Relaxed structures from a DFT study of interstitial O near the interface of Al2O3 on GaN(0001)

They can include metastable forms and reference structures, such as a clean host or a free molecule. Learned potentials proposed many of the starting structures, and made any amorphous part.

A periodic cell (Al52Ga75H4N75O80, charge +2), relaxed in r2SCAN:
286
Lattice="11.4785 0 0 -0.4415 11.47 0 -0.3313 -0.3754 23.6772" pbc="T T T"
N 7.859 5.495 0.036
N 0.795 10.087 0.032
N 8.739 2.455 0.101
N 2.529 4.001 0.073
N 10.951 4.786 0.114
N 6.544 0.167 0.225
N 0.334 1.681 0.167
N 4.755 6.263 0.151
N 1.685 7.06 0.248
N 6.965 8.551 0.15
N 3.91 9.362 0.178
N 10.042 7.834 0.287
N 9.155 10.888 0.281
Ga 5.162 1.476 0.655
Ga 2.159 2.179 0.661
Ga 10.476 3.003 0.739
Ga 7.358 3.735 0.66
Ga 4.323 4.467 0.714
Ga 2.547 10.62 0.727
Ga 8.302 0.731 0.84
Ga 1.223 5.24 0.778
Ga 9.571 6.008 0.781
Ga 6.555 6.75 0.759
Ga 3.489 7.572 0.79
Ga 0.337 8.36 0.812
Ga 5.67 9.825 0.814
Ga 10.966 11.335 0.783
Ga 8.683 9.085 0.876
N 2.117 2.168 2.636
N 5.194 1.432 2.654
N 10.508 2.959 2.7
N 7.411 3.723 2.669
N 4.34 4.483 2.68
N 1.237 5.254 2.746
N 9.608 6.019 2.738
N 6.533 6.783 2.727
N 3.45 7.557 2.735
N 2.546 10.606 2.7
N 10.958 11.372 2.733
N 8.294 0.688 2.773
N 0.35 8.334 2.753
N 8.727 9.088 2.805
N 5.654 9.848 2.757
Ga 3.445 0.915 3.322
Ga 0.361 1.691 3.343
Ga 5.662 3.199 3.314
Ga 2.591 3.931 3.26
Ga 10.918 4.737 3.33
Ga 4.769 6.264 3.341
Ga 1.683 7.068 3.337
Ga 6.517 0.175 3.358
Ga 8.738 2.475 3.362
Ga 7.842 5.494 3.351
Ga 10.06 7.801 3.381
Ga 6.963 8.562 3.397
Ga 3.879 9.347 3.361
Ga 0.8 10.111 3.391
Ga 9.186 10.879 3.39
N 2.609 3.915 5.215
N 6.531 0.167 5.31
N 3.442 0.909 5.287
N 0.358 1.695 5.311
N 8.763 2.464 5.324
N 5.671 3.203 5.279
N 10.934 4.745 5.309
N 7.851 5.511 5.308
N 4.755 6.276 5.304
N 1.664 7.049 5.309
N 10.064 7.803 5.339
N 6.971 8.577 5.342
N 3.871 9.333 5.319
N 0.786 10.101 5.34
N 9.194 10.875 5.341
Ga 1.272 5.214 5.602
Ga 5.2 1.43 5.937
Ga 2.123 2.168 5.947
Ga 7.426 3.729 5.944
Ga 4.347 4.478 5.898
Ga 6.527 6.789 5.945
Ga -0.085 -0.082 5.988
Ga 8.297 0.675 5.956
Ga 10.525 2.965 5.984
Ga 9.606 6.028 5.965
Ga 3.429 7.55 5.951
Ga 0.336 8.323 5.986
Ga 8.744 9.091 5.974
Ga 5.638 9.858 5.952
Ga 2.551 10.609 5.965
O 1.616 4.848 7.49
N -0.085 -0.063 7.946
N 8.298 0.662 7.909
N 5.19 1.431 7.889
N 2.129 2.117 7.92
N 7.451 3.732 7.899
N 4.396 4.478 7.852
N 9.529 6.057 7.919
N 6.502 6.819 7.89
N 3.398 7.557 7.906
N 0.303 8.383 7.943
N 8.752 9.098 7.925
N 5.631 9.872 7.899
N 2.536 10.593 7.917
N 10.53 2.973 7.952
N 0.872 5.576 8.348
Ga 5.706 3.195 8.509
Ga 4.746 6.289 8.506
Ga 6.971 8.613 8.525
Ga 3.881 9.353 8.549
Ga 6.525 0.183 8.557
Ga 3.459 0.861 8.592
Ga 8.746 2.426 8.554
Ga 2.817 3.744 8.594
Ga 7.778 5.538 8.574
Ga 10.04 7.808 8.612
Ga 0.774 10.141 8.628
Ga 9.194 10.88 8.589
Ga 0.356 1.686 8.652
Ga 10.657 4.731 8.719
Ga 1.677 7.286 8.711
N 5.63 3.254 10.428
N 4.763 6.326 10.421
N 6.487 0.247 10.498
N 3.401 0.926 10.539
N 8.736 2.445 10.488
N 2.592 3.982 10.48
N 7.792 5.541 10.53
N 6.98 8.669 10.452
N 3.852 9.378 10.483
N 9.215 10.889 10.531
N 0.342 1.647 10.638
N 10.808 4.741 10.646
N 1.692 7.085 10.646
N 10.061 7.757 10.56
N 0.793 10.037 10.584
Ga 1.196 5.236 10.984
Ga 7.392 3.72 11.068
Ga 4.386 4.564 11.092
Ga 6.495 6.878 11.096
Ga 3.499 7.606 11.139
Ga 8.76 9.118 11.118
Ga 5.63 9.927 11.082
Ga 8.272 0.663 11.192
Ga 5.152 1.518 11.178
Ga 2.12 2.205 11.229
Ga 10.457 2.908 11.206
Ga 2.534 10.613 11.225
Ga 9.496 6.043 11.337
Ga 0.309 8.275 11.32
Ga -0.52 11.279 11.323
H 8.296 0.588 12.725
O 1.109 5.039 12.82
O 6.58 7.407 12.848
O 4.795 1.944 12.938
O 7.321 3.37 12.879
O 4.783 4.786 12.917
O 3.893 7.518 12.919
O 9.069 8.969 12.937
O 5.324 10.013 12.887
O 1.843 2.474 13.048
O 10.393 2.991 13.116
O -0.253 10.709 13.104
O 2.549 10.835 13.093
O 9.008 6.14 13.164
O 0.209 7.859 13.193
Al 8.133 7.689 13.698
Al 5.607 3.308 13.758
Al 0.508 3.613 13.808
Al 5.297 8.403 13.837
Al 8.715 2.91 13.921
Al 4.041 6.068 13.938
Al 0.849 6.382 13.945
Al 4.153 10.915 13.957
Al 10.561 9.205 14.111
Al 1.131 11.14 14.325
Al 2.841 2.407 14.541
O 8.653 1.327 14.752
O -0.281 5.231 14.822
O 2.436 6.191 14.762
Al 9.338 5.747 14.943
O 6.96 8.637 14.873
O 5.539 0.489 15.014
O 4.126 3.605 14.991
O 4.248 9.439 14.986
O 5.087 6.865 15.081
O 9.64 7.638 15.116
O 3.055 0.739 15.205
O 0.423 0.789 15.19
O 6.668 2.984 15.225
O 8.98 4.029 15.205
O 0.704 9.624 15.24
O 9.438 10.256 15.236
Al 10.148 0.513 15.382
O 1.364 3.153 15.364
Al 7.029 1.177 15.604
O 7.531 5.956 15.668
Al 7.956 9.655 15.967
Al 6.502 7.328 16.151
Al 7.458 4.233 16.301
Al 4.506 0.85 16.506
Al 2.43 6.507 16.509
Al 0.624 1.993 16.647
Al -0.144 5.085 16.634
O 7.25 11.109 16.576
Al 4.338 3.973 16.726
Al 4.073 9.174 16.676
O 10.324 1.471 16.844
O 0.745 6.538 16.87
O 2.597 8.227 16.852
Al 0.973 9.084 16.895
O 9.74 5.834 16.964
Al 9.614 7.619 17.041
O 7.965 8.282 17.102
O 6.144 1.46 17.215
O 3.801 2.376 17.265
O 5.914 4.535 17.365
O 3.219 5.219 17.419
O 5.327 8.068 17.363
O 10.761 8.911 17.443
O 0.014 3.582 17.517
O 3.978 10.769 17.47
O 8.497 3.834 17.784
Al 9.542 2.467 18.039
Al 7.134 0.386 18.095
O 1.518 1.411 18.129
O 1.553 9.857 18.475
Al 9.057 5.369 18.705
O 8.485 1.199 18.774
Al 3.271 2.318 18.948
O 9.691 7.221 19.011
Al 5.068 7.684 19.074
Al 10.271 9.323 19.12
Al 1.531 -0.018 19.206
Al 5.883 4.641 19.191
O 5.903 10.803 19.261
O -0.631 11.036 19.305
Al 0.306 3.475 19.389
O 2.131 3.683 19.367
Al 2.918 5.328 19.372
O 4.641 6.016 19.433
O 3.744 8.82 19.44
O 8.682 10.133 19.371
Al 4.091 10.661 19.365
O 10.558 2.207 19.503
O 10.695 4.961 19.478
O 1.662 6.649 19.451
O 3.39 0.61 19.608
Al 1.939 8.452 19.649
Al 9.86 0.511 19.683
O 4.798 3.27 19.657
O 7.523 5.215 19.705
Al -0.2 6.675 19.823
O 6.501 8.097 19.941
Al 7.11 9.693 19.866
O 0.108 8.513 20.084
O 1.577 -0.279 21.139
O 6.722 2.073 21.34
O 0.529 3.615 21.318
O 3.031 5.147 21.304
O 3.982 10.628 21.328
O 9.325 0.636 21.418
Al 5.23 2.934 21.52
O 5.8 4.761 21.529
O 2.035 8.647 21.474
O 3.407 2.289 21.562
O 8.951 3.858 21.579
Al 7.595 5.131 21.63
O 10.789 6.328 21.568
O 7.234 9.762 21.641
Al 3.166 0.459 21.658
O 8.018 6.917 21.73
O 4.832 7.644 21.743
O 10.023 9.267 21.747
Al 2.232 3.644 21.845
Al 0.472 9.592 21.754
Al 8.341 2.132 21.882
Al 10.6 4.524 21.891
Al 6.631 8.07 21.878
Al 4.478 5.898 21.956
Al 3.665 9.005 21.991
Al 9.624 7.531 22.133
Al 8.76 10.481 22.133
H -0.027 1.279 22.823
H 6.25 -0.239 22.881
H 1.346 6.71 22.904
N 3.098 0.501 23.642
N 5.27 2.855 23.644

A periodic cell (Al52Ga75H4N75O80, charge +2), relaxed in r2SCAN:
286
Lattice="11.4785 0 0 -0.4415 11.47 0 -0.3313 -0.3754 23.6772" pbc="T T T"
N 7.845 5.494 0.032
N 0.788 10.087 0.033
N 8.723 2.451 0.093
N 2.518 4.001 0.077
N 10.94 4.784 0.11
N 6.529 0.168 0.225
N 0.33 1.678 0.166
N 4.743 6.261 0.154
N 1.675 7.06 0.248
N 6.957 8.551 0.15
N 3.899 9.364 0.181
N 10.035 7.836 0.284
N 9.147 10.887 0.282
Ga 5.148 1.48 0.658
Ga 2.15 2.184 0.673
Ga 10.463 2.995 0.72
Ga 7.342 3.733 0.652
Ga 4.309 4.466 0.725
Ga 2.537 10.623 0.73
Ga 8.288 0.727 0.833
Ga 1.213 5.239 0.776
Ga 9.558 6.009 0.767
Ga 6.543 6.75 0.758
Ga 3.479 7.572 0.791
Ga 0.33 8.36 0.811
Ga 5.661 9.825 0.813
Ga 10.959 11.333 0.784
Ga 8.675 9.084 0.875
N 5.175 1.437 2.659
N 2.103 2.188 2.653
N 10.486 2.945 2.678
N 7.387 3.724 2.663
N 4.309 4.489 2.696
N 1.214 5.259 2.745
N 9.582 6.027 2.722
N 6.515 6.787 2.725
N 3.437 7.564 2.736
N 2.532 10.617 2.705
N 10.948 11.371 2.735
N 8.276 0.682 2.766
N 0.34 8.336 2.754
N 8.717 9.088 2.804
N 5.642 9.851 2.756
Ga 3.426 0.927 3.334
Ga 0.347 1.691 3.34
Ga 8.714 2.472 3.346
Ga 5.637 3.207 3.318
Ga 2.562 3.95 3.298
Ga 10.885 4.727 3.283
Ga 7.821 5.495 3.341
Ga 4.754 6.271 3.344
Ga 1.674 7.07 3.336
Ga 6.499 0.18 3.355
Ga 10.051 7.801 3.376
Ga 6.951 8.565 3.395
Ga 3.865 9.357 3.359
Ga 0.789 10.112 3.396
Ga 9.174 10.88 3.386
N 10.852 4.72 5.235
N 6.506 0.176 5.307
N 3.41 0.938 5.303
N 0.343 1.694 5.311
N 8.721 2.454 5.307
N 5.631 3.219 5.286
N 2.543 3.972 5.283
N 7.824 5.511 5.298
N 4.744 6.287 5.306
N 1.661 7.052 5.311
N 10.061 7.797 5.337
N 6.964 8.583 5.342
N 3.859 9.353 5.315
N 0.778 10.096 5.348
N 9.183 10.875 5.34
Ga 1.165 5.242 5.598
Ga 8.277 0.667 5.946
Ga 5.177 1.442 5.942
Ga 10.483 2.942 5.95
Ga 7.396 3.729 5.934
Ga 4.312 4.5 5.918
Ga 9.579 6.023 5.942
Ga 6.515 6.796 5.941
Ga 3.431 7.569 5.946
Ga 5.629 9.866 5.947
Ga 11.386 -0.086 5.989
Ga 2.094 2.204 5.974
Ga 0.338 8.313 5.991
Ga 8.743 9.088 5.971
Ga 2.539 10.628 5.97
O 0.661 5.116 7.489
N -0.07 -0.084 7.948
N 8.287 0.64 7.901
N 5.175 1.445 7.894
N 2.101 2.213 7.945
N 10.472 2.896 7.922
N 7.43 3.732 7.889
N 4.378 4.508 7.868
N 9.529 6.034 7.903
N 6.523 6.827 7.887
N 3.484 7.623 7.899
N 8.782 9.083 7.922
N 5.653 9.887 7.894
N 2.535 10.629 7.924
N 0.358 8.307 7.951
N 1.671 5.389 8.334
Ga 8.702 2.396 8.55
Ga 5.682 3.207 8.513
Ga 4.775 6.311 8.512
Ga 6.992 8.62 8.521
Ga 6.514 0.194 8.559
Ga 3.427 0.915 8.597
Ga 10.582 4.653 8.638
Ga 7.777 5.537 8.568
Ga 10.071 7.779 8.605
Ga 3.901 9.407 8.554
Ga 0.786 10.104 8.627
Ga 9.203 10.869 8.584
Ga 0.355 1.672 8.655
Ga 2.765 3.845 8.681
Ga 1.774 7.272 8.71
N 5.659 3.256 10.428
N 4.793 6.323 10.429
N 7.003 8.667 10.449
N 6.505 0.25 10.498
N 3.412 0.923 10.546
N 8.757 2.448 10.479
N 10.888 4.739 10.529
N 7.825 5.533 10.524
N 3.873 9.386 10.489
N 9.232 10.886 10.525
N 0.369 1.641 10.641
N 2.661 3.948 10.604
N 1.728 7.078 10.647
N 10.087 7.75 10.552
N 0.812 10.025 10.585
Ga 1.256 5.222 10.988
Ga 7.414 3.716 11.07
Ga 4.432 4.56 11.128
Ga 6.528 6.875 11.097
Ga 3.533 7.608 11.143
Ga 8.782 9.113 11.111
Ga 5.654 9.929 11.08
Ga 8.292 0.664 11.193
Ga 5.168 1.52 11.174
Ga 10.488 2.912 11.175
Ga 2.552 10.614 11.229
Ga 2.148 2.191 11.277
Ga 9.538 6.033 11.306
Ga 0.335 8.264 11.315
Ga -0.503 11.276 11.32
H 8.325 0.601 12.723
O 1.063 5.04 12.813
O 6.614 7.397 12.849
O 4.816 1.948 12.927
O 7.331 3.365 12.88
O 4.827 4.796 12.944
O 3.921 7.516 12.923
O 9.095 8.968 12.93
O 5.358 10.003 12.887
O 1.826 2.459 13.091
O 10.389 3.012 13.083
O 9.05 6.129 13.141
O -0.234 10.72 13.102
O 2.57 10.844 13.101
O 0.229 7.867 13.191
Al 8.168 7.682 13.695
Al 5.613 3.303 13.765
Al 0.492 3.615 13.815
Al 5.329 8.392 13.838
Al 8.723 2.902 13.908
Al 4.056 6.07 13.949
Al 0.844 6.38 13.946
Al 4.182 10.894 13.946
Al 10.581 9.219 14.103
Al 1.142 11.162 14.332
Al 2.813 2.421 14.59
O 8.651 1.325 14.753
O -0.283 5.226 14.826
O 2.439 6.186 14.753
Al 9.347 5.732 14.935
O 6.979 8.629 14.87
O 5.526 0.491 15.012
O 4.117 3.605 14.997
O 4.271 9.43 14.983
O 5.1 6.864 15.089
O 9.647 7.625 15.106
O 0.41 0.802 15.187
O 3.028 0.753 15.235
O 6.663 2.981 15.232
O 8.987 4.014 15.2
O 0.711 9.642 15.241
O 9.444 10.25 15.232
Al 10.14 0.508 15.388
O 1.337 3.174 15.392
Al 7.023 1.174 15.604
O 7.542 5.947 15.657
Al 7.963 9.649 15.968
Al 6.517 7.323 16.153
Al 7.463 4.228 16.3
Al 4.496 0.846 16.508
Al 2.43 6.5 16.505
Al -0.142 5.064 16.635
O 7.249 11.104 16.572
Al 0.606 1.984 16.66
Al 4.344 3.973 16.732
Al 4.079 9.166 16.672
O 2.595 8.224 16.842
O 10.313 1.447 16.86
O 0.75 6.512 16.874
Al 0.981 9.1 16.895
O 9.744 5.823 16.964
Al 9.626 7.607 17.033
O 7.976 8.272 17.098
O 6.138 1.45 17.213
O 3.799 2.377 17.268
O 5.919 4.537 17.367
O 3.224 5.219 17.418
O 5.334 8.066 17.364
O 10.77 8.902 17.437
O -0.02 3.564 17.532
O 3.973 10.761 17.466
O 8.495 3.828 17.784
Al 9.543 2.465 18.046
Al 7.132 0.38 18.093
O 1.51 1.408 18.134
O 1.555 9.858 18.477
Al 9.056 5.364 18.704
O 8.478 1.196 18.778
Al 3.266 2.318 18.951
O 9.695 7.218 19.006
Al 5.066 7.681 19.073
Al 10.268 9.315 19.114
Al 1.526 -0.02 19.211
Al 5.88 4.641 19.195
O 5.898 10.797 19.259
O -0.635 11.028 19.303
Al 0.299 3.468 19.399
O 2.121 3.683 19.361
Al 2.915 5.324 19.372
O 4.637 6.015 19.435
O 3.74 8.816 19.438
O 8.677 10.126 19.362
Al 4.086 10.658 19.363
O 10.552 2.198 19.516
O 10.688 4.955 19.49
O 1.66 6.646 19.453
O 3.387 0.608 19.607
Al 9.854 0.502 19.682
O 4.788 3.274 19.657
O 7.522 5.215 19.704
Al 1.936 8.448 19.651
Al -0.201 6.672 19.824
O 6.496 8.093 19.943
Al 7.106 9.689 19.866
O 0.105 8.512 20.083
O 1.571 -0.28 21.14
O 6.712 2.073 21.334
O 0.525 3.611 21.322
O 3.026 5.142 21.305
O 3.975 10.627 21.329
O 9.316 0.629 21.416
Al 5.222 2.934 21.524
O 5.794 4.762 21.527
O 2.03 8.647 21.475
O 3.398 2.287 21.559
O 8.944 3.855 21.578
Al 7.589 5.13 21.628
O 10.787 6.329 21.57
O 7.231 9.758 21.64
Al 3.159 0.458 21.661
O 8.014 6.916 21.73
O 4.825 7.643 21.747
O 10.019 9.266 21.745
Al 0.466 9.59 21.753
Al 8.331 2.127 21.873
Al 2.226 3.642 21.852
Al 10.593 4.523 21.884
Al 6.625 8.067 21.879
Al 4.471 5.896 21.959
Al 3.659 9.005 21.996
Al 9.62 7.531 22.13
Al 8.755 10.478 22.135
H -0.015 1.269 22.821
H 6.23 -0.236 22.88
H 1.338 6.709 22.904
N 3.086 0.505 23.646
N 5.253 2.858 23.644

A periodic cell (Al52Ga75H4N75O80, charge +2), relaxed in r2SCAN:
286
Lattice="11.4785 0 0 -0.4415 11.47 0 -0.3313 -0.3754 23.6772" pbc="T T T"
N 7.858 5.501 0.04
N 0.793 10.091 0.03
N 8.735 2.463 0.106
N 2.526 4.013 0.061
N 10.942 4.793 0.102
N 6.543 0.175 0.223
N 0.334 1.694 0.185
N 4.753 6.274 0.159
N 1.684 7.077 0.232
N 6.964 8.56 0.151
N 3.908 9.368 0.177
N 10.04 7.84 0.294
N 9.152 10.898 0.278
Ga 5.164 1.486 0.644
Ga 2.159 2.202 0.672
Ga 10.468 3.021 0.742
Ga 7.353 3.744 0.663
Ga 4.32 4.476 0.711
Ga 2.543 10.624 0.718
Ga 8.299 0.739 0.842
Ga 1.214 5.259 0.751
Ga 9.573 6.011 0.789
Ga 6.557 6.758 0.76
Ga 3.481 7.58 0.797
Ga 0.338 8.364 0.819
Ga 5.668 9.834 0.812
Ga 10.964 11.337 0.773
Ga 8.682 9.094 0.876
N 5.197 1.447 2.646
N 2.113 2.213 2.674
N 10.493 2.986 2.704
N 7.397 3.734 2.675
N 4.331 4.505 2.679
N 1.211 5.292 2.702
N 9.611 6.021 2.748
N 6.538 6.797 2.725
N 3.438 7.568 2.742
N 2.538 10.615 2.691
N 10.95 11.374 2.723
N 8.29 0.7 2.776
N 0.35 8.343 2.76
N 8.724 9.099 2.805
N 5.649 9.863 2.756
Ga 3.455 0.917 3.276
Ga 0.324 1.696 3.297
Ga 5.644 3.218 3.313
Ga 2.56 4.034 3.252
Ga 4.773 6.287 3.334
Ga 6.514 0.188 3.36
Ga 8.725 2.49 3.366
Ga 10.941 4.757 3.368
Ga 7.843 5.503 3.351
Ga 1.671 7.061 3.371
Ga 10.058 7.807 3.378
Ga 6.959 8.576 3.393
Ga 3.873 9.358 3.357
Ga 0.794 10.119 3.388
Ga 9.178 10.888 3.389
N 2.559 4.071 5.212
N 6.514 0.189 5.319
N 3.434 0.923 5.266
N 0.336 1.695 5.286
N 8.746 2.473 5.332
N 5.639 3.223 5.288
N 10.945 4.746 5.335
N 7.848 5.515 5.309
N 4.769 6.308 5.293
N 1.661 7.064 5.325
N 10.06 7.806 5.335
N 6.966 8.597 5.34
N 3.866 9.363 5.315
N 0.779 10.116 5.341
N 9.185 10.887 5.344
Ga 2.125 2.258 5.563
Ga 5.181 1.45 5.943
Ga 7.405 3.739 5.949
Ga 4.332 4.523 5.887
Ga 6.539 6.805 5.936
Ga 3.432 7.572 5.933
Ga 11.387 -0.083 5.986
Ga 8.285 0.683 5.959
Ga 10.513 2.966 5.983
Ga 1.215 5.29 5.955
Ga 9.608 6.024 5.963
Ga 0.335 8.331 5.978
Ga 8.743 9.092 5.962
Ga 5.633 9.872 5.953
Ga 2.537 10.62 5.966
O 2.2 2.736 7.468
N 4.359 4.553 7.844
N 8.284 0.665 7.92
N 5.15 1.438 7.9
N 7.394 3.733 7.904
N 1.188 5.331 7.939
N 9.604 6.003 7.916
N 6.56 6.82 7.884
N 3.425 7.551 7.888
N 0.321 8.324 7.934
N 8.754 9.069 7.915
N 5.629 9.878 7.907
N 2.53 10.544 7.922
N 10.516 2.937 7.955
N 10.919 11.324 7.954
N 1.968 1.739 8.321
Ga 5.621 3.222 8.521
Ga 4.81 6.337 8.494
Ga 6.974 8.615 8.527
Ga 3.884 9.31 8.549
Ga 6.517 0.194 8.569
Ga 8.708 2.454 8.555
Ga 2.64 4.303 8.584
Ga 10.896 4.742 8.601
Ga 7.842 5.521 8.568
Ga 1.658 7.114 8.586
Ga 10.052 7.771 8.595
Ga 0.771 10.066 8.642
Ga 9.14 10.838 8.595
Ga 3.555 0.728 8.702
Ga 0.109 1.569 8.794
N 5.612 3.235 10.442
N 4.774 6.308 10.41
N 6.472 0.248 10.516
N 8.726 2.446 10.49
N 2.583 3.967 10.469
N 7.802 5.526 10.526
N 10.055 7.74 10.542
N 6.972 8.66 10.453
N 3.845 9.356 10.482
N 9.197 10.868 10.536
N 3.41 0.873 10.617
N 10.863 4.731 10.568
N 1.689 7.024 10.559
N 0.78 10.008 10.598
N 0.274 1.599 10.725
Ga 1.2 5.217 11.028
Ga 7.378 3.716 11.064
Ga 4.379 4.548 11.091
Ga 6.503 6.863 11.094
Ga 3.484 7.573 11.105
Ga 8.755 9.089 11.117
Ga 5.619 9.916 11.088
Ga 8.268 0.659 11.196
Ga 5.148 1.515 11.23
Ga 2.095 2.183 11.182
Ga 10.437 2.938 11.216
Ga 9.52 6.017 11.3
Ga 0.318 8.22 11.278
Ga 2.518 10.55 11.266
Ga -0.545 11.229 11.372
H 8.309 0.595 12.729
O 1.118 5.029 12.845
O 6.581 7.393 12.846
O 7.309 3.352 12.876
O 4.788 4.789 12.91
O 3.887 7.512 12.895
O 9.07 8.953 12.935
O 5.305 10.017 12.89
O 4.732 1.974 12.983
O 1.848 2.461 13.002
O 10.392 3.021 13.121
O 9.034 6.124 13.148
O -0.26 10.683 13.138
O 2.534 10.779 13.118
O 0.219 7.831 13.16
Al 8.137 7.667 13.692
Al 5.614 3.325 13.774
Al 0.537 3.587 13.81
Al 5.295 8.405 13.829
Al 8.713 2.913 13.928
Al 4.048 6.072 13.924
Al 0.857 6.381 13.957
Al 4.134 10.913 13.99
Al 10.56 9.177 14.116
Al 1.131 11.084 14.358
Al 2.912 2.367 14.451
O 8.674 1.324 14.753
O 2.452 6.187 14.756
O -0.256 5.233 14.851
Al 9.363 5.742 14.936
O 6.963 8.635 14.861
O 5.569 0.485 15.009
O 4.145 3.605 14.99
O 4.262 9.433 14.997
O 5.087 6.866 15.075
O 9.641 7.633 15.11
O 0.459 0.746 15.234
O 3.107 0.703 15.174
O 6.688 2.983 15.223
O 8.979 4.037 15.204
O 0.7 9.549 15.242
O 9.443 10.258 15.239
O 1.426 3.104 15.319
Al 10.174 0.515 15.395
Al 7.051 1.176 15.603
O 7.54 5.966 15.666
Al 7.957 9.657 15.952
Al 6.502 7.334 16.145
Al 7.458 4.244 16.297
Al 4.53 0.855 16.506
Al 2.472 6.526 16.492
Al 0.669 2.026 16.639
O 7.258 11.108 16.577
Al 4.324 3.969 16.723
Al -0.106 5.163 16.658
Al 4.097 9.188 16.69
O 10.346 1.56 16.809
O 0.754 6.678 16.8
O 2.65 8.223 16.866
Al 0.956 8.946 16.888
O 9.758 5.846 16.972
Al 9.59 7.625 17.049
O 7.952 8.29 17.096
O 6.164 1.468 17.212
O 3.81 2.368 17.268
O 5.905 4.537 17.355
O 3.191 5.211 17.413
O 5.342 8.07 17.368
O 10.731 8.914 17.447
O 0.142 3.657 17.502
O 4.001 10.781 17.48
O 8.498 3.848 17.78
Al 9.509 2.462 18.033
Al 7.133 0.375 18.092
O 1.531 1.421 18.136
O 1.537 9.821 18.456
Al 9.056 5.375 18.713
O 8.492 1.185 18.762
Al 3.274 2.309 18.951
O 9.675 7.216 19.021
Al 5.072 7.685 19.076
Al 10.278 9.341 19.119
Al 1.544 -0.036 19.18
Al 5.881 4.641 19.183
O 5.912 10.803 19.27
O -0.624 11.052 19.292
Al 0.321 3.487 19.369
O 2.151 3.68 19.399
Al 2.916 5.333 19.377
O 4.637 6.016 19.417
O 1.645 6.647 19.432
O 3.749 8.823 19.447
O 8.69 10.141 19.383
Al 4.103 10.662 19.379
O 10.558 2.228 19.467
O 10.697 4.966 19.473
O 3.393 0.598 19.606
Al 1.938 8.451 19.648
Al 9.873 0.524 19.685
O 4.808 3.266 19.656
O 7.517 5.216 19.705
Al -0.216 6.682 19.837
O 6.505 8.097 19.944
Al 7.119 9.69 19.87
O 0.1 8.515 20.09
O 1.58 -0.289 21.131
O 6.722 2.069 21.341
O 0.523 3.614 21.31
O 3.029 5.163 21.305
O 3.982 10.631 21.337
O 9.335 0.649 21.416
Al 5.233 2.936 21.519
O 5.795 4.766 21.534
O 2.035 8.639 21.472
O 3.41 2.287 21.557
O 8.944 3.859 21.572
Al 7.59 5.135 21.634
O 10.781 6.329 21.572
O 7.236 9.766 21.643
Al 3.16 0.459 21.659
O 8.015 6.92 21.734
O 4.833 7.645 21.742
Al 2.231 3.646 21.826
O 10.022 9.271 21.753
Al 0.472 9.589 21.754
Al 8.338 2.137 21.889
Al 10.594 4.522 21.883
Al 6.631 8.075 21.883
Al 4.476 5.902 21.969
Al 3.664 9.004 21.992
Al 9.62 7.535 22.141
Al 8.761 10.489 22.131
H -0.019 1.3 22.84
H 6.252 -0.234 22.878
H 1.354 6.744 22.889
N 3.09 0.514 23.649
N 5.267 2.865 23.643
